Yb2Si2O7 (space group C2/m), species: O2 by DFT-r2SCAN → energy cost of O2 loss 8.81 eV per molecule, first-step weight loss due to O2 release 3.1 %
BaIr2As2 (space group I4/mmm) by DFT-r2SCAN → average volume per atom 21.5 A^3/atom